Simulation summary

Pb4S2SeTe (space group C2, no. 5), neutral Te antisite on the Pb site (Te_Pb) (next to 3 S, 1 Se and 2 Te), supercell size: 32 atoms by PBE0-1/3 → calculated max. energy gap near EF 1.702 eV, calculated electronic gap between occupied and empty levels 1.702 eV
GeS2 (space group Fdd2), Ir substituting for Ge (site 1 of 2), 16.7% Ir by r2SCAN+D3(BJ) → calculated max. energy gap near EF 0.540 eV, calculated electronic gap between occupied and empty levels 0.540 eV [measured: undoped GeS2 (amorphous): optical gap 3.15 eV]
AuSrSbSe3 (space group P2_1/m, no. 11), (010) facet, 4.0 Å thick film by rMS-RPBEl (remark: doubtful: it includes the strain energy of another functional's geometry) → surface energy per unit area 0.14 J m-2
TiNb2As (space group I-4), (100) surface, 10.2 Å film by r2SCAN meta-GGA → surface energy per unit area 2.19 J m-2